r2SCAN+rVV10 with HSE06 band edges run on rhombohedral Sb2Te3 (space group R-3m), As on Te's site, site 6c at 0 0 0.21 finished: transition level above valence band (0/-1) = 0.00 eV, transition level below conduction band (0/-1) = 0.43 eV
HSE run on calcium monophosphide (CaP) (space group P-62m, #189), Si replacing P, Wyckoff position 2e at (0, 0, 0.3) finished: transition level above valence band (+1/0) = 0.13 eV, transition level below conduction band (+1/0) = 0.87 eV, transition level above valence band (0/-1) = 0.57 eV, transition level below conduction band (0/-1) = 0.43 eV
HSE run on YRbS2 (space group R-3m, #166), Cr replacing Y finished: transition level above valence band (+2/0) = 0.34 eV, transition level below conduction band (+2/0) = 2.93 eV, transition level above valence band (0/-1) = 2.31 eV, transition level below conduction band (0/-1) = 0.96 eV
DD-RSH-CAM run on Bi2Sr2O5 (space group P2_1/m, #11), vacant O site, 4f site at (0.17, 0.51, 0.41) (remark: further charges may be stable) finished: transition level above valence band (+2/+1) = 2.15 eV, transition level below conduction band (+2/+1) = 1.92 eV, transition level above valence band (+1/0) = 2.61 eV, transition level below conduction band (+1/0) = 1.46 eV